{"compound": "gaseous AlMe3(PH3)", "system": "name: trimethyl(phosphine)aluminium", "method": "ωB97X-D3(BJ)", "zero-point energy [eV]": 3.639}
{"compound": "gaseous B(OEt)", "system": "name: ethoxoboron", "method": "ωB97X-D3(BJ)", "zero-point energy [eV]": 1.968}
{"compound": "gaseous isoprene", "system": "name: 2-methyl-1,3-butadiene", "method": "ωB97X-D3(BJ)", "zero-point energy [eV]": 3.112}
{"compound": "gaseous Rh(NH2)2⁺", "system": "singlet, cation of: diamidorhodium", "method": "ωB97X-D3(BJ)", "remark": "a ground state's spin is unsure", "zero-point energy [eV]": 1.410, "lowest harmonic wavenumber [cm-1]": 160, "highest harmonic wavenumber [cm-1]": 3600}
{"compound": "gaseous HfOBr", "system": "name: bromooxohafnium", "method": "ωB97X-D3(BJ)", "zero-point energy [eV]": 0.086}
{"compound": "gaseous Ti(MeCp)Cl3", "system": "name: trichloro(methylcyclopentadienyl)titanium", "method": "ωB97X-D3(BJ)", "zero-point energy [eV]": 3.225}
{"compound": "gaseous BCl(NH2)⁺", "system": "singlet, cation of: amidochloroboron", "method": "ωB97X-D3(BJ)", "zero-point energy [eV]": 0.829, "lowest harmonic wavenumber [cm-1]": 319, "highest harmonic wavenumber [cm-1]": 3600}
{"compound": "gaseous InH2Ph", "system": "name: dihydrido(phenyl)indium", "method": "ωB97X-D3(BJ)", "zero-point energy [eV]": 2.802}
{"compound": "gaseous HfS⁺", "system": "doublet, cation of: hafnium monosulfide", "method": "ωB97X-D3(BJ)", "zero-point energy [eV]": 0.037, "harmonic wavenumber [cm-1]": 603}
{"compound": "gaseous SiMe2(nBu)⁻", "system": "singlet, anion of: butyldimethylsilicon", "method": "ωB97X-D3(BJ)", "zero-point energy [eV]": 5.300}
{"compound": "gaseous IF5⁻", "system": "doublet, anion of: iodine pentafluoride", "method": "ωB97X-D3(BJ)", "zero-point energy [eV]": 0.206, "lowest harmonic wavenumber [cm-1]": 28, "highest harmonic wavenumber [cm-1]": 554}
{"compound": "gaseous OsF⁻", "system": "quintet, anion of: osmium monofluoride", "method": "ωB97X-D3(BJ)", "zero-point energy [eV]": 0.029, "harmonic wavenumber [cm-1]": 460}